When gaseous ReO3(OMe)⁺ (doublet, cation of: methoxotrioxorhenium) is calculated with ωB97X-D3(BJ), the minimum Re–O distance between central atom and ligand is 1.663 Å, the max. central atom-ligand distance d(Re-O) is 1.840 Å, the minimum bond angle θ(O–Re–O) is 104 ° and the widest O–Re–O angle is 112 °.
We ran ωB97X-D3(BJ) on gaseous ReO3(NH2)⁻ (doublet, anion of: amidotrioxorhenium) and found that its minimum Re–O distance between central atom and ligand is 1.730 Å, its max. central atom-ligand distance d(Re-O) is 1.771 Å, its Re–N separation is 1.954 Å, its θ_min(N–Re–O) is 88 °, its maximum bond angle θ(N-Re-O) is 113 ° and its minimum bond angle θ(O–Re–O) is 111 °.